Computed values

- Ge3 Sc5 (space group P63/mcm): PBEsol N(E) within ~0.4 eV of EF 0.669 states/eV per atom
- Co2 Fe1 Zr1 (space group C2/m), neutral cobalt on the iron site (Co_{Fe}) (site 1 of 2), 36-atom cell, chemical potentials of the pure elements: BEEF-vdW (remark: doubtful: it includes the strain energy of another functional's geometry) ΔEf 0.11 eV
- Al1 Ge7 Hf4 (space group C2), neutral germanium on the aluminum site (Ge_{Al}), 48 atoms per supercell: MS-PBEl N(E) within ~0.4 eV of EF 0.229 states/eV per atom
- Al1 As1 Se1 Zn1(11-20) slab (space group R3m), d_slab = 4.0 Å: HSE06 calculated E_gap 3.36 eV
- Nb2 S8 Ta1 W1 (space group P-6m2), phosphorus replacing sulfur (P_{S}) (site 3 of 4), substituted fraction x = 1/32: HSE06+D3(BJ) (remark: doubtful: the cells may differ in a second way, such as a distortion that only some of them made, so their differences needn't come from the stated change) N(E) within ~0.4 eV of EF 0.371 states/eV per atom
- Mg1 Mn1 Sc2(110) slab (space group P4/mmm), d_slab = 4.5 Å: PBEsol+DMFT calculated E_gap 0.00 eV
- Rb2CaZnF6 (space group Fm-3m): HSE06 cell length a 8.602 Å
- C1 Ga2 Mo2 (space group P63/mmc), aluminum replacing molybdenum (Al_{Mo}), 8.33% Al-doped: r2SCAN+rVV10 N(E) within ~0.4 eV of EF 0.382 states/eV per atom
- In1 Ni3 (space group Pm-3m), tin replacing nickel (Sn_{Ni}), substituted fraction x = 1/24: optPBE-vdW (remark: doubtful) total spin magnetic moment of the cell 0.023 μ_B
- C2 Nb3 P2 Ti1(11-20) slab (space group P3m1), d_slab = 6.5 Å: HSE06 calculated E_gap 0.00 eV
- MgSc2Au4In, (11-20) film, about 12 Å thick ({110} on the underlying cubic axes): HSE06 WF 3.99 eV
- Zn13Al2 (space group R-3m), neutral H interstitial, 30-atom cell: r2SCAN+D4 N(E) within ~0.4 eV of EF 0.245 states/eV per atom
- Ag1 Cu2(110) slab (space group I4/mmm), d_slab = 9.6 Å: PBEsol WF 4.50 eV
- Ti3Cu (space group P4/mmm), (110) surface, 8.1 Å film: PBEsol N(E) within ~0.2 eV of EF 1.454 states/eV per atom
- As2 Ca1 Co1 Ru1(100) slab (space group I-4m2), d_slab = 5.9 Å: MACE-MPA-0 (machine-learned potential) (remark: doubtful: the cell's symmetry or starting geometry may have kept it from a lower structure) E_surf 1.22 J/m²
- Hf2 Se6 Ta1, nanosheet: PBEsol (remark: doubtful) N(E) within ~0.4 eV of EF 0.370 states/eV per atom
- Y6FeSn2 (space group P-62m): PBEsol+SOC net magnetic moment μ 0.04 μB/atom
- Cr1 Ta4, (100)-cut slab, thickness ≈ 7 Å, indexed as {210} in the underlying cubic cell: SCAN+rVV10 calculated E_gap 0.00 eV
- O4 Se1 Sr1 (space group P21/c): PBEsol+D3(BJ) (remark: doubtful: it includes the strain energy of another functional's geometry) formation enthalpy -1.78 eV atom⁻¹ [observed: formation enthalpy -1152.7 kJ/mol (single crystal, 298.15 K, derived via ionic enthalpies, possible systematic error, solution calorimetry and solubility)]
- Al5 In2 Sb7 (space group I-4m2), neutral antimony vacancy (V_{Sb}) (site 4 of 4), 28-atom cell, chemical potentials of the pure elements: PBEsol+D3(BJ) (remark: doubtful: it includes the strain energy of another functional's geometry) ΔEf 3.08 eV
- F1 O4 P1 V1 (space group P-1): r2SCAN largest local magnetic moment (spin contribution) 0.891 μ_B
- Re1 S4 W1 (space group Pmmn), nanosheet, 1-layer: HSEsol calculated E_gap 0.00 eV
- Hf4 S4 Se6 Zr1, antimony replacing selenium (Sb_{Se}) (site 4 of 6) in a sheet, 16.7% Sb-doped: HSE06 (remark: doubtful) WF 5.72 eV
- Ag1 La1 Ni1 Si2 (space group P4/nmm), neutral silver vacancy (V_{Ag}), 30-atom cell, chemical potentials of the pure elements: PBEsol ΔEf 1.68 eV
- W3CrB4 (space group Imm2), (100) surface, 7.7 Å film: PBEsol E_surf 4.07 J/m²
- Hf4 In1 Mg1 N2(11-20) slab (space group P-6m2), d_slab = 6.4 Å: HSE06 N(E) within ~0.2 eV of EF 0.415 states/eV per atom
- Ga5AlN2As4 (space group Cm), S substituting for N (site 1 of 2), 1 in 6: MACE-MPA-0 (machine-learned potential) substitution energy E_sub -1.31 eV
- Cl1 I2 Li3 (space group Imm2): HSE06 calculated largest Eg near the Fermi energy 5.163 eV, calculated HOMO-LUMO energy gap ΔEHL 5.163 eV
- Co1 Mo1 P1 (space group Pnma), neutral cobalt vacancy (V_{Co}), 24-atom cell, chemical potentials of the pure elements: MACE-MPA-0 (machine-learned potential) ΔEf 1.13 eV
- Mo3ReS4Se4 (space group Pmm2), neutral Se vacancy (next to 1 Mo and 2 Re), 24-atom cell, from the pure elements: vdW-DF-cx (remark: doubtful: it includes the strain energy of another functional's geometry) ΔEf 1.97 eV
- Mg4GaSn3 (space group P4/mmm), neutral Sn vacancy (site 2 of 2), 32-atom cell: HSE06 (remark: doubtful) N(E) within ~0.4 eV of EF 0.368 states/eV per atom
- Al1 C2 Mg1 V4(11-20) slab (space group P-6m2), d_slab = 4.4 Å: r2SCAN+D3(BJ) E_surf 2.94 J/m²